LDA gives a nanosheet of H₄MgMnO₄ (remark: not the ground state; doubtful: it includes the strain energy of another functional's geometry) a mixing enthalpy ΔH_mix with respect to H₂MgO₂ and H₂MnO₂ in the same 2D structure of 1.409 meV per atom.